First-principles data

| Crystal | Space group | Case | Functional | Remark | Volume [Å³ per atom] |
|---|---|---|---|---|---|
| Sc₂Hf₃Fe | P6₃/mmc | - | PBEsol | - | 20.2 |
| Al₂BP₂As | I-4m2 | - | PET-OMat-S (machine-learned potential) | - | 18.3 |
| Hg6S3Se2Te | R3m | - | r2SCAN | - | 28.8 |
| WMo₂S₄Se₂ | P-6m2 | - | GFN1-xTB (tight binding) | doubtful: it relaxed to a cell whose proportions differ from the given one's by over 8% | 18.5 |
| TiFePt₂ | I4/mmm | - | r2SCAN | - | 14.4 |
| C₄H₁₀Se | P2₁ | - | rVV10 | - | 9.2 |
| Y₂Cr₂C₃ | C2/m | under biaxial strain of +1% in the (001) plane | MS-B86bl | - | 13.6 |
| BaTiPb₂O₆ | P4mm | - | PBEsol | - | 14.5 |